First-principles data

r2SCAN+rVV10 run on amorphous Al₀.₅₁Ti₀.₄₉Ox (remark: a learned potential made the glass) finished: harmonic lattice specific heat C_V at 100 K = 0.224 kJ/(kg K), harmonic lattice specific heat C_V at 150 K = 0.387 kJ/(kg K), harmonic lattice specific heat C_V at 200 K = 0.525 kJ/(kg K), harmonic lattice specific heat C_V at 250 K = 0.635 kJ/(kg K), harmonic lattice specific heat C_V at 300 K = 0.719 kJ/(kg K), harmonic lattice specific heat C_V at 400 K = 0.831 kJ/(kg K)
r2SCAN+rVV10 run on amorphous Si95B5 oxynitride with 80% N (remark: a learned potential made the glass) finished: harmonic lattice specific heat C_V at 100 K = 0.169 kJ/(kg K), harmonic lattice specific heat C_V at 150 K = 0.321 kJ/(kg K), harmonic lattice specific heat C_V at 200 K = 0.463 kJ/(kg K), harmonic lattice specific heat C_V at 250 K = 0.588 kJ/(kg K), harmonic lattice specific heat C_V at 300 K = 0.695 kJ/(kg K), harmonic lattice specific heat C_V at 400 K = 0.857 kJ/(kg K)
r2SCAN+rVV10 run on amorphous Ge–Sb–Se (37 at.% Ge, 5 at.% Sb and 58 at.% Se) (remark: a learned potential made the glass) finished: harmonic lattice specific heat C_V at 500 K = 0.311 kJ/(kg K), harmonic lattice specific heat C_V at 600 K = 0.313 kJ/(kg K)
r2SCAN+rVV10 run on amorphous SnInSiOx (Sn:In:Si = 80:12:8) (remark: a learned potential made the glass) finished: harmonic lattice specific heat C_V at 500 K = 0.457 kJ/(kg K), harmonic lattice specific heat C_V at 600 K = 0.473 kJ/(kg K)